| crystal | symmetry | method | result |
|---|---|---|---|
| ZrSn2O6 | Pca21 | DFT-r2SCAN | formation energy -2.47 eV/atom |
| Ba₄Mn₃O₁₀ | Cmce | r2SCAN+U | volume 14.1 Å³/atom |